Computed values

formula & symmetry & theory & remark & result \\
\hline
monoclinic MoO$_2$(010)/SnSe(100) (Pnma) & - & r2SCAN+rVV10 & this method failed a lab check: work of separation & interfacial work of separation 0.351 J m-2 \\
trigonal Ti$_9$C$_4$ & P31m & r²SCAN & - & formation energy -0.6 eV atom⁻¹ \\
Rh(100)/InGaAs$_2$(001) [zincblende (100)] & - & r2SCAN+rVV10 & - & minimum distance across the interface d$_{min}$ 2.40 angstrom; dipole potential step across the interface 0.650 eV \\
Pnma PbCl2(100) on F-43m BeTe(100) & - & r2SCAN+rVV10 with HSE06 band edges & - & ΔE$_v$ (PbCl$_2$ relative to BeTe) -2.20 eV; ΔE$_c$ (PbCl$_2$ relative to BeTe) -0.322 eV \\